With r²SCAN, we obtain for the monoclinic Ti4MoBi(010) surface (#12) (3.4 Å film) a density of states within about 0.2 eV of the Fermi level of 1.554 states/eV per atom.
Calculations on triclinic NbSe2Cl2 (#2) with rVV10 (remark: doubtful) yield an electron effective mass of 1.13 m_e.
With PET-OMat-S (machine-learned potential), we obtain for tetragonal HfNi2B2 (#139) an elastic constant C44 of 158.6 GPa, a Poisson's ratio (Hill average) of 0.259, a longitudinal speed of sound in a polycrystal of 6.367 km/s, a transverse speed of sound in a polycrystal of 3.629 km/s and an elastic Debye temperature of 552.4 K.
Calculations on orthorhombic PdAg3 (#59) with EAM (force field) yield a volume of 16.4 Å³/atom.
With r²SCAN, we obtain for indium-site lead in B2 RhIn (1 in 16) a lattice constant a of 3.212 Å, a mean distance from the doped site to its 8 nearest neighbours of 2.782 Å and a change in volume per atom of 0.741 %.
Calculations on the tetragonal BeZnS2(110) surface (#122) (5.4 Å film) with r²SCAN yield an electron affinity of 3.56 eV.
Calculations on the tetragonal K2PtH4(100) surface (#136) (11.1 Å film) with PET-MAD-S 1.6+D3(BJ) (machine-learned potential) yield a surface energy of 0.34 J/m2.
Calculations on the tetragonal MnRh5In4(101) surface (#123) (12.4 Å film) with HSE06 yield a work function of 3.73 eV.
Calculations on a neutral As-on-Ga antisite (site 2 of 8) in Ga8P5As3 (R3m) (48-atom cell) with r²SCAN yield a mean outward shift of the defect site's first shell of neighbours of 0.146 Å and a largest shift of a host atom of 0.269 Å.
Calculations on selenium-site tungsten (site 1 of 2) in 3R-gallium(II) selenide (1 in 14) with r2SCAN+rVV10 (remark: doubtful: the moment doesn't fit the electron count, so bands are partly filled on this k-mesh) yield a net spin moment of the cell of 2.518 μB and a largest spin moment on one atom of 1.848 μB.
With HSE06, we obtain for ruthenium-site lead in CsCl-type ruthenium monosilicide (#221) (1 in 16) a density of states within about 0.4 eV of the Fermi level of 0.225 states/eV per atom.
With r2SCAN+rVV10, we obtain for trigonal Ti2C (dititanium carbide) (#164) a density of states within about 0.4 eV of the Fermi level of 0.767 states/eV per atom.
Calculations on the trigonal La2Pd6Zn(10-11) surface (#164) (7.6 Å film) with PBEsol yield a density of states within about 0.2 eV of the Fermi level of 0.299 states/eV per atom.
Calculations on the tetragonal TaRh2Al(110) surface (#123) (6.1 Å film) with LDA (remark: doubtful) yield a density of states within about 0.2 eV of the Fermi level of 0.676 states/eV per atom.
With r²SCAN, we obtain for the tetragonal MgSc2Ni(110) surface (#123) (6.8 Å film) a surface energy of 1.23 J/m2.
Calculations on the rhombohedral Sc4Rh2Ga(0001) surface (#166) (14.5 Å film) with HISS yield a density of states within about 0.2 eV of the Fermi level of 0.347 states/eV per atom.
With r2SCAN+D3(BJ), we obtain for gallium-site zinc in trigonal BiGaTeO6 (#149) (1 in 6) a substitution energy of 2.84 eV.
With HSE06, we obtain for the neutral selenium self-interstitial in orthorhombic ordered PbS0.6Se0.2Te0.2 (#44) (30-atom cell) a computed widest gap near the Fermi level of 0.948 eV and a computed gap between filled and empty levels of 0.948 eV.
With AM05, we obtain for the (11-20) surface of BaSr2Mg2In2 (R-3m) (7.8 Å film) a density of states within about 0.2 eV of the Fermi level of 1.018 states/eV per atom.
With TM, we obtain for the rhombohedral CaYSeS(11-20) surface (#160) (9.9 Å film) a work function of 2.51 eV.
With r²SCAN, we obtain for tetragonal La2Rh3AuGa4 (#115) a lattice constant a of 4.315 Å and a lattice constant c of 10.36 Å.
With r2SCAN+rVV10, we obtain for a neutral aluminum vacancy in rhombohedral YSc2AlN4 (#166) (32-atom cell) (remark: doubtful: the moment doesn't fit the electron count, so bands are partly filled on this k-mesh) a net spin moment of the cell of 2.656 μB and a largest spin moment on one atom of 0.353 μB.
Calculations on the γ′-TiCo3(311) surface (4.3 Å film) with PET-OMat-S (machine-learned potential) yield a surface energy of 2.52 J/m2.
Calculations on Nb substituting for Mo in Mo3S4 (R-3) (1 in 12) with r²SCAN yield a lattice constant a of 9.323 Å, a lattice constant c of 10.95 Å, a mean distance from the doped site to its 10 nearest neighbours of 2.711 Å and a change in volume per atom of 1.612 %.
Calculations on Sb substituting for Te in Y2Se2Te (Immm) (1 in 7) with SevenNet-0+D3(BJ) (machine-learned potential) yield a substitution energy of 1.16 eV.
With r2SCAN+rVV10, we obtain for phosphorus-site lead (4-fold site) in triclinic Sr2Zn2P3 (#2) (1 in 12) (remark: doubtful: it includes the strain energy of another functional's geometry) a substitution energy of 2.55 eV.
With PBEsol, we obtain for hexagonal ScURe4 (#186) a density of 16.35 g/cm³, a mean distance to the nearest neighbour of 2.747 Å, a lattice constant a of 5.294 Å, a lattice constant c of 8.599 Å, a mean distance from U to its nearest neighbour of 3.028 Å and a mean distance from Sc to its nearest neighbour of 3.080 Å.
Calculations on monoclinic AsS2 (#4) with LDA (remark: doubtful: it includes the strain energy of another functional's geometry) yield a formation energy of -0.17 eV/atom.
With HSE06, we obtain for orthorhombic Rb2PdCl3I (#38) a formation energy of -1.46 eV/atom.
With HISS+SOC, we obtain for cubic Cs2GeBr6 (#225) a computed smallest direct gap of 2.477 eV and a hole mass (harmonic mean over directions) of 1.450 m_e.
With PET-OMat-S (machine-learned potential), we obtain for calcium-site magnesium in hexagonal Ca2PdCuP2 (#187) (1 in 18) a substitution energy of 1.28 eV.
With r2SCAN+rVV10, we obtain for the (001) surface of CsBH4 (F-43m) (14.4 Å film) an electron affinity of 0.89 eV.